{"compound": "thermal atomic layer deposition of ruthenium on Ru(0001) with Ru(C6H6)(CHD) as precursor and H2O as co-reactant", "system": "doses: 10 Pa for 2 s then 100 Pa for 10 s, with 5 s purges, chd: 1,3-cyclohexadiene", "method": "a mean-field microkinetic model on r2SCAN+rVV10//rev-vdW-DF2 (worse than guessing on published processes)", "remark": "this model missed its lab check; the model has no sink for the precursor's carbon, so any that stays limits growth; no sign that the precursor is stable; near this end, growth that counts as self-limited may still rise with the dose", "ALD window upper limit (scan range 50–400 °C) [°C]": 400}
{"compound": "thermally driven ALD of rhodium on Rh(211) with [Rh(η5-C5H5)(η2-C2H4)2] in the first half-cycle and O2 in the second", "system": "doses: 10 Pa for 2 s then 100 Pa for 10 s, with 5 s purges", "method": "a mean-field microkinetic model on RPBE//rev-vdW-DF2 (worse than guessing on published processes)", "remark": "this model missed its lab check; every site acts as a step edge in the model; the precursor already loosens a ligand as it lands; the model has no sink for the precursor's carbon, so any that stays limits growth; no sign that the precursor is stable; saturation is unsure, as dense layers rebuild the surface; near this end, the outcome rests on a by-product's vapour pressure, which is very unsure; near this end, etching may be this functional's error", "ALD window upper limit (scan range 50–400 °C) [°C]": 375}